First-principles data

compound & system & functional & remark & min. principal dielectric constant (static) & principal static dielectric constant ε2 (ε1 ≤ ε2 ≤ ε3) & maximum static dielectric eigenvalue ε_max \\
\hline
(110) rs-SrO/rs-BaO SL & 2 and 2 cation planes in turn, stress-free, space group Pmmn, pseudocubic axes a ≤ b, single domain at 0 K and fixed strain & PBEsol & not checked against measurements & 35.3 & 41.8 & 52.7 \\
anatase-phase TiO₂ & (112) film, -2% epitaxial strain, C2/c phase, ideal anatase axes, a ≤ b, monodomain, at constant strain and T = 0 K & PBEsol & the same calculation in r2SCAN+rVV10 missed its lab check & 27.4 & 53.5 & 63.3 \\
B1 MgO with 5 substitutional Be on the Mg sublattice per 16-formula-unit supercell & monodomain at 0 K and constant strain, one unstressed quasi-random configuration, SG P1, pseudocubic lattice parameters a ≤ b ≤ c & LDA & the same calculation in r2SCAN+rVV10 missed its lab check; r2SCAN+rVV10 misses the rise in permittivity seen in real (Be,Mg)O films & 9.30 & 10.2 & 13.2 \\
rutile TiO₂ supercell (8 formula units) with 1 P substituting for Ti and 1 N for O & lowest-energy arrangement identified, unstressed, P1, a ≤ b in the ideal rutile setting, single-domain constant-strain response at 0 K & LDA & the same calculation in r2SCAN+rVV10 missed its lab check; the cell is polar, so this may be a frozen ferroelectric's response; undoped rutile TiO2 comes out much too soft & 50.2 & 65.5 & 79.0 \\
Ba₃Ti₂O₇ (Ruddlesden-Popper) & single-domain (001) film, -2% epitaxial strain, I4/mmm phase, parent Ruddlesden-Popper axes a ≤ b, T = 0 K, fixed strain & r²SCAN+rVV10 with PBEsol's Born charges and ε∞ & this method missed its lab check & 34.9 & 286 & 296 \\
(110) rs-MgO/rs-BeO SL & 5 and 1 cation planes in turn, stress-free, space group Pm, pseudocubic axes a ≤ b, single domain at 0 K and fixed strain & LDA & not checked against measurements; r2SCAN+rVV10 misses the rise in permittivity seen in real (Be,Mg)O films & 8.66 & 9.03 & 10.1 \\
perovskite BaSnO3 & (110) film at +2% biaxial strain, space group Ibam, pseudocubic axes a ≤ b, single domain at 0 K and fixed strain & PBEsol & not checked against measurements; its symmetry isn't settled; the gap is narrow, which makes responses unsure & 20.5 & 24.6 & 24.6 \\
rutile TiO₂ with 2 Al_Ti and 1 V_O per 8-f.u. cell & lowest arrangement found, (101) film strained 50% of the way to the lattice of RuO2, space group P1, the ideal rutile cell's axes, single domain at 0 K and fixed strain & LDA & the same calculation in r2SCAN+rVV10 missed its lab check; undoped rutile TiO2 comes out much too soft & 27.7 & 35.8 & 67.0 \\
B1 MgO with 2 substitutional Be on the Mg sublattice per 16-formula-unit supercell & one quasi-random cell, (111) film at +2% biaxial strain, space group P1, pseudocubic axes a ≤ b ≤ c, single domain at 0 K and fixed strain & LDA & the same calculation in r2SCAN+rVV10 missed its lab check; r2SCAN+rVV10 misses the rise in permittivity seen in real (Be,Mg)O films & 9.76 & 10.3 & 10.9 \\
rutile TiO₂ with 2 La_Ti and 1 V_O per 8-f.u. cell & most stable ordering in the search, (001) layer under +2% equibiaxial strain, P1 phase, a ≤ b along the ideal rutile axes, evaluated for one domain at constant strain and 0 K & PBEsol & the same calculation in r2SCAN+rVV10 missed its lab check; the rutile cell is partly reconstructed; the cell is polar, so this may be a frozen ferroelectric's response; undoped rutile TiO2 comes out much too soft & 13.7 & 34.4 & 49.5 \\
anatase-based superlattice with TiO₂ and ZrO₂ layers parallel to the (001) plane & 2 and 2 cation planes in turn, stress-free, space group P21/m, the ideal anatase cell's axes a ≤ b, single domain at 0 K and fixed strain & r²SCAN+rVV10 with PBEsol's Born charges and ε∞ & this method missed its lab check & 12.9 & 28.0 & 38.5 \\
perovskite compound SrTiO₃ & (110) film clamped to the lattice of BaSnO3, space group Cc, pseudocubic axes a ≤ b, single domain at 0 K and fixed strain & r²SCAN+rVV10 with PBEsol's Born charges and ε∞ & this method missed its lab check; the cell is polar, so this may be a frozen ferroelectric's response; omits the quantum motion that keeps real SrTiO3 non-polar & 23.5 & 39.1 & 68.9 \\
perovskite-phase SrTiO₃ with 2 yttrium substituted for titanium and 1 oxygen vacancy for every 8 formula units & lowest-energy configuration found, zero stress, space group P1, pseudocubic axes a ≤ b ≤ c, single-domain response at 0 K and constant strain & LDA & the same calculation in r2SCAN+rVV10 missed its lab check; the cell is polar, so this may be a frozen ferroelectric's response; omits the quantum motion that keeps real SrTiO3 non-polar & 24.5 & 33.1 & 43.3 \\
anatase TiO₂ co-doped with 2 In on Ti and 2 Cl on O sites per 8 formula units & lowest-energy config. found, zero-stress cell, s.g. Cm, ideal-anatase axes a ≤ b, monodomain, const. strain, 0 K & PBEsol & the same calculation in r2SCAN+rVV10 missed its lab check; the anatase cell is probably only metastable & 12.1 & 18.1 & 19.6 \\
hafnium-alloyed rutile TiO₂ containing 1 Hf in place of Ti per 8 formula units & film orientation: (001), biaxial strain: -2%, SG: C2/m, axes: ideal rutile cell, a ≤ b, T: 0 K, single domain, constant strain & r²SCAN+rVV10 with PBEsol's Born charges and ε∞ & this method missed its lab check; undoped rutile TiO2 comes out much too soft & 110 & 191 & 327 \\
rutile TiO2 & (101) film strained 50% of the way to the lattice of IrO2, space group P21/c, the ideal rutile cell's axes, single domain at 0 K and fixed strain & LDA & the same calculation in r2SCAN+rVV10 missed its lab check; functionals disagree over twofold along one direction; undoped rutile TiO2 comes out much too soft & 159 & 200 & 292 \\
perovskite compound KNbO₃ & R3m symmetry, cell clamped at its zero-stress size and shape, pseudocubic a ≤ b ≤ c, single domain, T = 0 K & LDA & the same calculation in r2SCAN+rVV10 missed its lab check; the cell is polar, so this may be a frozen ferroelectric's response; one mode may be slightly unstable & 51.9 & 90.2 & 93.5 \\
superlattice built from repeated rutile TiO₂/ZrO₂ (100) bilayers & 1 and 3 cation planes in turn, stress-free, space group P2, the ideal rutile cell's axes, single domain at 0 K and fixed strain & PBEsol & the same calculation in r2SCAN+rVV10 missed its lab check; the cell is polar, so this may be a frozen ferroelectric's response; undoped rutile TiO2 comes out much too soft & 31.8 & 37.9 & 42.2 \\
Zr-doped SrTiO₃ perovskite (1 Zr replacing Ti per 4 f.u.) & (111) film at 0% biaxial strain, space group P1, pseudocubic axes a ≤ b ≤ c, single domain at 0 K and fixed strain & r²SCAN+rVV10 with PBEsol's Born charges and ε∞ & this method missed its lab check; for one orientation of the dopants; the cell is polar, so this may be a frozen ferroelectric's response; omits the quantum motion that keeps real SrTiO3 non-polar & 48.8 & 105 & 150 \\
germanium-alloyed rutile TiO₂ containing 1 Ge in place of Ti per 8 formula units & commensurately strained (101) thin film on MoO₂, film space group P1, ideal rutile frame, monodomain, mechanically clamped (constant strain), 0 K & r²SCAN+rVV10 with PBEsol's Born charges and ε∞ & this method missed its lab check; the cell is polar, so this may be a frozen ferroelectric's response; undoped rutile TiO2 comes out much too soft & 59.3 & 99.0 & 145 \\
rutile TiO₂ with 2 Al_Ti and 1 V_O per 8-f.u. cell & lowest-energy configuration found, (100) film under -2% biaxial strain, space group P1, ideal rutile axes, single domain, 0 K, constant strain & LDA & the same calculation in r2SCAN+rVV10 missed its lab check; undoped rutile TiO2 comes out much too soft & 26.1 & 38.9 & 54.3 \\
rutile TiO₂ with 2 Al_Ti and 1 V_O per 16-f.u. cell & lowest arrangement found, (101) film strained 50% of the way to the lattice of MoO2, space group P1, the ideal rutile cell's axes, single domain at 0 K and fixed strain & LDA & the same calculation in r2SCAN+rVV10 missed its lab check; the rutile cell can't hold a distortion that may lower it; for one orientation of the dopants; the cell is polar, so this may be a frozen ferroelectric's response; undoped rutile TiO2 comes out much too soft & 74.0 & 114 & 221 \\
rutile TiO2 with 2 Y for Ti and 1 O vacancy in 8 formula units & lowest arrangement found, (110) film at -2% biaxial strain, space group P1, the ideal rutile cell's axes a ≤ b, single domain at 0 K and fixed strain & r²SCAN+rVV10 with PBEsol's Born charges and ε∞ & this method missed its lab check; a very soft mode makes the permittivity uncertain normal to the film; for one orientation of the dopants; the cell is polar, so this may be a frozen ferroelectric's response; undoped rutile TiO2 comes out much too soft & 14.5 & 37.5 & 42.2 \\
Mg-doped CaTiO₃ perovskite (1 Mg replacing Ca per 8 f.u.) & stress-free, space group Pm, pseudocubic axes a ≤ b ≤ c, single domain at 0 K and fixed strain & LDA & the same calculation in r2SCAN+rVV10 missed its lab check; the cell is polar, so this may be a frozen ferroelectric's response; r2SCAN+rVV10 overestimates undoped CaTiO3's permittivity & 113 & 138 & 153 \\